Computed values

gas-phase electron-impact dissociative ionization e + InCl(OH₂) → In(OH₂)⁺ + Cl + 2e; PBE0-D3(BJ)//ωB97X-D3(BJ) (remark: not checked against measurements); thermochemical threshold E_th(0 K) 9.67 eV
the aqueous cleavage of the Si-H bond of SiH2(SiH3)-H (a cluster model of silicon) by F⁻, 3 further explicit waters, etchant at 1 mol/L, associative path; LC-ωPBE-D3(BJ)/SMD//B3LYP-D4 (remark: this method missed its lab check); relative Gibbs energy of the pre-reactive complex (25 °C, separated reactants as zero) 31.7 kJ/mol; first transition-state free energy referenced to the reactants at infinite separation (silicon–fluorine bond formation, 25 °C) 66.6 kJ/mol; free energy ΔG of the reaction intermediate referenced to infinitely separated reactants (adduct, 25 °C) 64.4 kJ/mol; relative Gibbs energy of TS2 (Si-H cleavage and H transfer, 25 °C, separated reactants = 0) 118.6 kJ/mol; ΔG of the product complex vs. separated reactants (25 °C) -6.7 kJ/mol
bare (1̄11) surface of monoclinic HfO₂, etch step HCl(g) → Cl (on 1 Hf) + H (on 1 O) (HCl splitting its H-Cl bond, starting over Hf and O), A = 1.31 nm² per surface cell; RPBE//r2SCAN+rVV10 (remark: not checked against measurements); reaction energy from the separated reactants to the product -1.29 eV
gaseous n-C4H10, name: butane; ωB97X-D3(BJ); net charge on each CH₃ group from Hirshfeld population analysis 0.00 e; net charge on each CH₂ group from Hirshfeld population analysis 0.00 e
bulk solid AlF₃ in R-3c, etch reaction AlF3(s) + H(Me2amd)(g) → AlF2(Me2amd)(g) + HF(g) (Me2amd = N,N'-dimethylacetamidinate); rev-vdW-DF2//r2SCAN+rVV10 (remark: only r2SCAN+rVV10 has a lab check's verdict); net reaction energy per atom removed 2.47 eV
bare (0001)-oriented α-Al₂O₃ substrate, ordered monolayer of the thiol C11H25NS (R-SH → RS* + H*, R = 11-aminoundecyl, H* on a surface anion), molecules packed at 3.41 per nm², 2 to a cell; r2SCAN+rVV10 on rev-vdW-DF2 geometries (remark: this kind of calculation missed its lab check; such changes were mostly too negative); coating-induced vacuum level shift without band bending 1.44 eV
CH₃C(O)NC* dissociation into CH₃CO* and CN* on Ir(111); harmonic transition-state theory on rev-vdW-DF2 (remark: this method missed its lab check on barriers); lg(k_fwd/s⁻¹) at 200 °C 1.3; lg(k_fwd/s⁻¹) at 300 °C 3.2; lg(k_fwd/s⁻¹) at 400 °C 4.6; 300 °C reverse rate constant per site at unit coverages, log10(k/s⁻¹) 5.0
intermediate in the aqueous cleavage of the Si-Si bond of Si(SiH3)2(OH)-SiH3 (a cluster model of silicon) by HF, 2 further explicit waters, etchant at 1 mol/L, associative path; at this point: adduct; B3LYP-D4/C-PCM; distance between the central Si and the leaving Si 2.356 Å; Si–F bond distance (new bond) 1.826 Å; ∠(new bond, bond to LG) 90 degrees
lanthanum- and aluminum-doped Pca2_1 Hf₀.₅Zr₀.₅O₂ with the two dopants on 3.12% and 3.12% of the cation sites respectively and 1.56% of the O sites vacant for charge compensation, 0 GPa, one Hf₁₅Zr₁₅LaAlO₆₃ quasirandom supercell, spatially uniform +P to −P switching, cross-plane oxygen motion through Pbcm; HSE06 on r2SCAN+rVV10 geometries (remark: not checked against measurements); ΔE_sw (switching barrier) 165.7 meV per formula unit
bare C54-phase TiSi₂(001), tetrakis(dimethylamido)hafnium adsorbed on a full inhibitor layer of butylphosphonic acid (bound by BuPO3H2 → PC4H10O3* + H*; 3.8 per nm²), slab cell with a surface area of 1.57 nm²; transition-state theory on r2SCAN+rVV10 (remark: not checked against measurements; the slab has a lower form; with estimated vibrations); Arrhenius activation energy for molecular desorption (250 °C) 0.74 eV; log10 of the attempt frequency for molecular desorption in s⁻¹ at 250 °C 19.1; log10 of the molecular desorption rate constant in s⁻¹ at 150 °C 10.3; log10 of the molecular desorption rate constant in s⁻¹ at 250 °C 12.0
CO₂ on Si(111) terminated by one CH₃ group per surface Si atom, molecular adsorbate, areal density 0.87 nm⁻²; r2SCAN+rVV10 (remark: at best metastable, as a reacted form is lower in r2SCAN+rVV10); net charge of the adsorbed species by Bader partitioning -0.01 e; vacuum-level change caused by the adsorbate 0.00 eV
amorphous In-Ga-Zn oxide (In:Ga:Zn = 1:1:4), O atom (bonded to 2 In and 1 Ga; 3.45 Å from the defect) at interstitial H (charge +1; as a hydroxyl; nearest metals Zn at 2.3 Å, Zn at 2.5 Å, Zn at 2.5 Å, In at 2.6 Å and Ga at 2.7 Å); r²SCAN (remark: such values missed their lab check; a learned potential made the glass); ¹⁷O quadrupole coupling constant (C_Q) 4.46 MHz; electric field gradient asymmetry parameter 0.32
low-density a-InGaZnO₄ model with ρ = 5.24 g·cm⁻³, In atom (with a share of the trapped electrons; neighbours O at 2.16, 2.19, 2.29 and 2.33 Å; nearest metal Ga at 2.70 Å; 4.15 Å from the defect) at interstitial H (charge -1; as a hydroxyl; nearest metals In at 2.4 Å, In at 2.5 Å, Zn at 2.6 Å, Zn at 2.8 Å and Ga at 3.1 Å); r2SCAN ΔSCF (remark: not checked against measurements; a learned potential made the glass; metals trap two of the electrons, and in HSE06 such forms are almost never as stable as charge +1; includes a lasting rearrangement of the glass; without the cell's charged background, about 0.2 eV higher per unit of positive charge); ΔE_B(In 3d) with respect to the pristine-film In average -0.44 eV
CH₃Cl adsorbed on the (111) facet of CoSi₂ with Si as the terminating layer; optB88-vdW//rev-vdW-DF2 (remark: the same calculation in rev-vdW-DF2 missed its lab check on binding energies); Gibbs free energy change on adsorption (harmonic) at 200 °C and 10 Pa 0.67 eV; Gibbs free energy change on adsorption (harmonic) at 300 °C and 10 Pa 0.87 eV; Gibbs free energy change on adsorption (harmonic) at 400 °C and 10 Pa 1.06 eV
an isolated pair of neutral B and Re atoms, lowest electronic state found, spin-unrestricted; scalar-relativistic r2SCAN (remark: spin-contaminated, so the true ground state's may differ); N_α − N_β at R = 1.1 Å 2; N_α − N_β at R = 1.2 Å 2; N_α − N_β at R = 1.3 Å 2; N_α − N_β at R = 1.4 Å 2; N_α − N_β at R = 1.5 Å 2; N_α − N_β at R = 1.6 Å 2
a-SiCN:H with 39 at.% H (modeled as Si₃₆N₂₂C₂₈H₅₄), one Xe atom, energetically preferred site in one glass model, centered 2.96 Å from the nearest atom of the unperturbed network, closest approach Xe–H at 3.05 Å, guest at rest; r2SCAN+rVV10 (remark: the glass is a bond-switching model); highest harmonic eigenfrequency of the guest with the glass immobilised 50 cm⁻¹; 2nd highest harmonic vibrational wavenumber of the guest in the rigid glass 40 cm⁻¹; 3rd highest harmonic normal-mode frequency of the gas species with the glass network fixed 20 cm⁻¹
rhombohedral Cs₄Au₇Sn₂ in R3̄m, DFT-r2SCAN optimised crystal structure; LAK + Boltzmann transport with a constant mean free path (remark: the same calculation in r2SCAN missed its lab check; a component's sign depends on the scattering that is assumed); ordinary Hall coefficient for B ∥ a and ω_cτ ≪ 1 at 295 K (R_H < 0 for electrons) 0.522 ×10⁻¹⁰ m³/C; low-field ordinary Hall coefficient R_H at 295 K for B ∥ c -34.6 ×10⁻¹⁰ m³/C; direction-averaged ordinary low-field Hall coefficient R_H at 295 K (negative for electrons) -11.2 ×10⁻¹⁰ m³/C
an isolated pair of neutral Nb and Ir atoms, lowest electronic state found, relative to the separate atoms; scalar-relativistic CCSD(T) (remark: not checked against measurements; lacks spin-orbit coupling, which matters here; less sure, as one determinant describes the pair poorly); E_int at R = 2 Å -5.457 eV
splitting of chemisorbed SiHCl into adsorbed SiCl and a hydrogen adatom on Si-terminated WSi₂(112) with the tetragonal structure; r2SCAN+rVV10//rev-vdW-DF2 (remark: not checked against measurements); ΔE of reaction with adsorbates at infinite separation -0.20 eV
amorphous 5:1:6 indium-gallium-zinc oxide, O atom (bonded to 2 In and 2 Zn; 2.82 Å from the defect) at an O vacancy holding one H (charge +1; as H on metal; the missing O was bonded to 3 In; nearest metals In at 2.1 Å, In at 2.3 Å, In at 2.6 Å, In at 2.9 Å and In at 3.3 Å); r²SCAN (remark: such values missed their lab check; a learned potential made the glass); ¹⁷O quadrupole coupling constant (C_Q) -1.80 MHz; electric field gradient asymmetry parameter 0.44
surface step CCHCHO* + O* → CCHCO* + OH* on the (0001) face of ruthenium; RPBE//rev-vdW-DF2; reaction barrier referenced to the separately adsorbed reactants 1.80 eV
gas-phase activation of NH₃ by Ru(tmm)(CO)₂ leading to the oxidative addition product RuH(NH₂)(tmm)(CO)₂, tmm: trimethylenemethane; transition-state theory with Eckart tunneling on CCSD(T)//ωB97X-D3(BJ) (remark: the same calculation in ωB97M-V missed its lab check on rates; may be far slower at low pressure; the pair may be trapped as a complex; its basis overbinds saddles with such heavy atoms, so the barrier is probably too low); log₁₀ of the second-order rate constant (cm³ molecule⁻¹ s⁻¹) in the infinite-pressure limit at 100 °C -25.4; log₁₀ of the second-order rate constant (cm³ molecule⁻¹ s⁻¹) in the infinite-pressure limit at 200 °C -22.9; log₁₀ of the second-order rate constant (cm³ molecule⁻¹ s⁻¹) in the infinite-pressure limit at 300 °C -21.2; log₁₀ of the second-order rate constant (cm³ molecule⁻¹ s⁻¹) in the infinite-pressure limit at 400 °C -20.0
an adatom of Cl on free-standing monolayer 2H-WS2; HSE06 (remark: not checked against measurements); binding energy of the free neutral atom to the sheet (positive if bound) 0.51 eV
gaseous Rh(SiH3)Cl2; ωB97X-D3(BJ); dipole moment 0.92 D
polar orthorhombic (Pca21) HfO2 with Y on 6.25% of the cation sites and Nb on 6.25% of the cation sites, stress-free, one quasi-random Hf28Y2Nb2O64 cell, single domain, axis 1 the long one and 3 along the polarization as counted from fluorite; LDA (remark: not checked against measurements); elastic stiffness constant C44 93 GPa; elastic stiffness constant C55 97 GPa; elastic stiffness constant C66 139 GPa
the gas-phase reaction In(nacnac) → In + nacnac, nacnac: N,N'-dimethyl-2,4-pentanediiminato; a collision-limit estimate on ωB97M(2)//PBE0-D3(BJ) (remark: not checked against measurements; spin-orbit coupling is treated only roughly); log10 of an upper bound on the high-pressure rate constant in s⁻¹ at 200 °C -19.3; log10 of an upper bound on the high-pressure rate constant in s⁻¹ at 300 °C -12.9; log10 of an upper bound on the high-pressure rate constant in s⁻¹ at 400 °C -8.4
amorphous gallium zinc oxide with an atomic Ga:Zn ratio of 1:1, H atom (neighbours Zn at 1.72 Å (which has 4 O), Zn at 1.76 Å (4 O); nearest O at 2.52 and 2.59 Å) at interstitial H (charge -1; as H on metal; nearest metals Zn at 1.7 Å, Zn at 1.8 Å, Ga at 2.5 Å, Zn at 3.1 Å and Ga at 3.3 Å); r²SCAN (remark: such values missed their lab check, which had only other elements; a learned potential made the glass; usually not the lowest form at this charge; the sign means little, as η is near 1); ²H quadrupole coupling constant C_Q 0.040 MHz; electric field gradient asymmetry parameter 0.95
rutile titanium dioxide, lithium dopant on a titanium site; r²SCAN (remark: this charge state isn't settled); nearest-neighbor Li-O distance (charge state +1) 1.84 Å; off-center displacement of Li (charge state +1) 0.34 Å; nearest-neighbor Li-O distance (charge state 0) 1.84 Å; off-center displacement of Li (charge state 0) 0.32 Å
interstitial F in amorphous In-Ga-Zn oxide (In:Ga:Zn = 2:2:1), at a site where it rests at charge -1 as a fluoride ion, with F bonded to In at 2.13 Å, In at 2.14 Å, Fermi level at the conduction band minimum, against ½F2; DD-PBE0 (remark: a learned potential made the glass; not checked against measurements; one site in one model); E_form, charge state -1 -3.64 eV
gaseous HfI, name: hafnium monoiodide; PBE0-D3(BJ)//ωB97X-D3(BJ) (remark: not checked against measurements; probably a little low, as the bonds to iodine come out too short); EA (vertical) 0.79 eV; VDE (anion) 0.98 eV
Si2N2O on Si(001), Si dangling bond (backed by three Si, a centre of the Pb family) near the interface, 0.8 Å into the Si from interface 1, total charge 0, reaction: Si-H → bare Si + H in a nearby bond; HSE06 + transition-state theory with a kT/h prefactor (remark: one path at one site in one model; this method missed its lab check); log10 k_f (k_f in s⁻¹, ZPE-corrected) at 125 °C -20.3; log10 k_f (k_f in s⁻¹, ZPE-corrected) at 400 °C -6.5; log10 of the ZPE-corrected reverse rate constant in s⁻¹ at 125 °C 2.6; log10 of the ZPE-corrected reverse rate constant in s⁻¹ at 400 °C 7.0
bixbyite indium oxide in Ia3̄, pair made of a fluorine dopant on an oxygen site and an indium vacancy, charge -1, spin 1/2, on the In site with 6 O at a mean 2.19 Å, about C1 symmetry, nucleus: In with 6 O at 2.05 to 2.28 Å, 2.28 Å from the atom with the most spin; DD-PBE0 on HSE06 geometries (remark: this charge is never the stable one); spin-up minus spin-down electron count in the atom's Voronoi cell -0.005 electrons